{"formula": "clean ruthenium (0001) surface", "case": "reaction CoCp2 → Co(C5H5)* + C5H5* (CoCp2 = bis(cyclopentadienyl)cobalt) at a full inhibitor layer of bis(dimethylamino)dimethylsilane (bound by SiMe2(NMe2)2 → SiC6H17N2* + ½ H2; 1.9 per nm²), 1.57 nm² surface unit cell, gas-phase pressure of 10 Pa", "xc": "transition-state theory on r²SCAN+rVV10", "remark": "not checked against measurements; from a constrained structure, not a true saddle; the inhibitors move aside, over an unknown barrier; with estimated vibrations", "log10 of the attempt frequency for reaction from the adsorbed state in s⁻¹ at 250 °C": 11.3, "log10 of the surface reaction rate constant relative to the adsorbed state, k in s⁻¹, T = 250 °C": 5.9}
{"formula": "a-HfO2 with a surface OH coverage of 6.7 per nm²", "case": "reaction O-H* + HfCpCl3 → O-HfCl3* + CpH (HfCpCl3 = trichloro(cyclopentadienyl)hafnium) at a full inhibitor layer of (dimethylamino)trimethylsilane (bound by SiMe3(NMe2) + H* → SiC3H9* + C2H7N; 2.5 per nm²), 1.19 nm² surface unit cell, gas-phase pressure of 10 Pa", "xc": "transition-state theory on rev-vdW-DF2//r²SCAN+rVV10", "remark": "not checked against measurements; one patch of a glass that a learned potential made; with estimated vibrations", "log10 of the surface reaction rate constant relative to the adsorbed state, k in s⁻¹, T = 250 °C": -5.3}
{"formula": "bare Cu(111)", "case": "reaction Ru(tmm)(CO)3 → Ru(CO)3* + tmm* (Ru(tmm)(CO)3 = tricarbonyl(trimethylenemethane)ruthenium), 0.88 nm² cell", "xc": "RPBE//r²SCAN+rVV10", "remark": "r2SCAN+rVV10 missed its lab check on barriers; crowded by its periodic images; the saddle covers only part of the step; the saddle may be that of another motion", "TS energy relative to separated reactants [eV]": 1.90, "largest local barrier along the path, from an on-path minimum [eV]": 0.48}
{"formula": "clean TiN(100) surface", "case": "reaction [C8H17O3P]H* + MoCl5 → [C8H17O3P]MoCl4* + HCl at a full inhibitor layer of octylphosphonic acid (bound by OctPO3H2 → PC8H18O3* + ½ H2; 5.0 per nm²), cell footprint 1.78 nm²", "xc": "rev-vdW-DF2//r²SCAN+rVV10", "remark": "not checked against measurements", "final-state energy with products adsorbed, relative to reactants at infinite separation [eV]": -0.40, "E(separated products) − E(separated reactants) [eV]": 0.23}
{"formula": "clean tungsten (110) surface", "case": "(diisopropylamino)silane adsorbed on a full inhibitor layer of butanethiol (bound by BuSH → C4H9S* + ½ H2; 6.1 per nm²), 1.48 nm² surface unit cell, gas-phase pressure of 10 Pa", "xc": "transition-state theory on rev-vdW-DF2//r²SCAN+rVV10", "remark": "not checked against measurements; with estimated vibrations", "log10 θ_eq of the intact molecule at 250 °C, neglecting reactions": -11.1}
{"formula": "a-SiO2 with a surface OH coverage of 4.1 per nm²", "case": "reaction O-H* + HfCp(NMe2)3 → O-Hf(C5H5)(NMe2)2* + HNMe2 (HfCp(NMe2)3 = (cyclopentadienyl)tris(dimethylamido)hafnium) at a full inhibitor layer of CF3COOH (bound by CF3COOH + OH* → C2O2F3* + H2O; 3.4 per nm²), less one molecule per cell,, 1.45 nm² surface unit cell, gas-phase pressure of 10 Pa", "xc": "transition-state theory on optB88-vdW//r²SCAN+rVV10", "remark": "not checked against measurements; one patch of a glass that a learned potential made; the slab has a lower form; with estimated vibrations", "log10(r_net / s⁻¹) per site at 150 °C, competing reactions neglected": 4.1, "log10(r_net / s⁻¹) per site at 250 °C, competing reactions neglected": 4.1, "log10(r_net / s⁻¹) per site at 350 °C, competing reactions neglected": 4.0}
{"formula": "β-Si3N4(0001) with 6.0 OH and 6.0 NH per nm², carrying the product of O-H* + Mo(MeCp)(CO)2(NO) → O-Mo(CO)2(NO)* + MeCpH", "case": "reaction Mo(CO)2(NO)* + H2 → MoH(CO)2(NO)* + H* (with that H on an atom that held the fragment), 1.50 nm² surface unit cell, gas-phase pressure of 10 Pa", "xc": "transition-state theory on rev-vdW-DF2//r²SCAN+rVV10", "remark": "not checked against measurements; the precursor's own reaction is doubtful; the product can fall back, so it assumes a further step that takes 1 s; the slab has a lower form; with estimated vibrations", "log10(r_net / s⁻¹) per site at 150 °C, competing reactions neglected": -19.6, "log10(r_net / s⁻¹) per site at 250 °C, competing reactions neglected": -17.8, "log10(r_net / s⁻¹) per site at 350 °C, competing reactions neglected": -16.6, "log10(r_net / s⁻¹) per site at 450 °C, competing reactions neglected": -15.7}